DFT results

Within DFT-r2SCAN, the (010) surface of MgPb3S3Se (Cm) (8.2 Å film) is found to have a valence band maximum below the vacuum level of 5.0 eV.
Y₂C (Fd3̄m, no. 227) was studied in DFT-PBEsol, where its heat of formation equals -0.3 eV atom⁻¹.
Within HSEsol, Rb2PdSe2 (Immm) is found to have a K_0 of 32 GPa.
A substitutional gallium impurity at the silicon site (GaSi) (site 3 of 8) in Si₈CGe₇ (Pm, no. 6) (1/16 substitution) was studied in DFT-r2SCAN, where its lattice parameter along the a axis equals 6.632 Å, its lattice parameter b equals 3.820 Å, its unit cell dimension c equals 12.73 Å, its average of the 4 shortest interatomic distances from the doping site equals 2.374 Å and its change in average atomic volume equals 0.393 %.
Pb substituting for Cu in SrYCuSe3 (Cmcm) (1 in 6) was studied in MACE-MPA-0 (machine-learned potential), where its ΔE_sub equals 2.3 eV.
TiTa₂NbO₈ (Pmm2, no. 25) was studied in DFT-PBEsol, where its heat of formation equals -2.7 eV atom⁻¹.
the Cu₂InAlS₄(100) surface (I4̄2m, no. 121) (thickness t = 8.1 Å) was studied in WC (remark: doubtful: it includes the strain energy of another functional's geometry), where its surface formation energy equals 0.9 J/m².
Mn₇FeAl₈ (Cmmm, no. 65) (middle pair) was studied in HSE12s, where its density of states within about 0.4 eV of the Fermi energy equals 0.281 states/eV per atom, its spin polarization ratio near the Fermi energy equals -39.10 %, its M_tot per cell equals 53.84 Bohr magnetons and its maximum site-projected spin moment equals 3.808 Bohr magnetons.
Within DFT-r2SCAN, a neutral F interstitial in CaIn2SnO6 (R3) (30-atom cell) is found to have a largest displacement of a host atom of 0.242 Å.
Zr6C3N2 (C2/m) was studied in SevenNet-l3i5 (machine-learned potential), where its polycrystalline shear modulus in the Voigt-Reuss-Hill approximation equals 106.0 GPa, its Hill-averaged Young's modulus equals 267.4 GPa, its Poisson's ratio (Hill) equals 0.261, its aggregate compressional wave velocity V_P equals 7.068 km s⁻¹, its polycrystalline shear wave velocity equals 4.018 km s⁻¹ and its Debye temperature (elastic) equals 551.0 K.
A (101̄0) thin film of Ca₃MnGa₃Ge₂ (thickness ≈ 12 Å, indices referred to the ordered cell, Mg substituted for the outermost Ca) was studied in DFT-PBEsol, where its net spin moment equals 0.4 μ_B/atom.
the Nb₂MoZn(110) surface (P4/mmm, no. 123) (thickness t = 11.5 Å) was studied in DFT-HSE06 (remark: doubtful: it includes the strain energy of another functional's geometry), where its surface formation energy equals 2.4 J/m².
Within SevenNet-0 (machine-learned potential), a neutral magnesium antisite on the scandium site (MgSc) in Mg₂Sc₆N (Fm3̄m, no. 225) (36-site supercell, all Δμ = 0 relative to the elemental phases) is found to have a formation energy of 0.1 eV.
Within vdW-DF3-opt2, SrCaNH (Imma, no. 74) is found to have an average electron effective mass of 0.64 m_e.
The neutral titanium vacancy (VTi) (site 3 of 3) in Ti₇Co₃ (P6₃mc, no. 186) (Ti-rich limit, 40-atom supercell) was studied in DFT-HSE06 (remark: doubtful: it includes the strain energy of another functional's geometry), where its formation energy equals 2.3 eV.
the RhAuCuZn(110) surface (F4̄3m, no. 216) (thickness t = 4.3 Å) was studied in DFT-PBEsol, where its surface formation energy equals 1.6 J/m².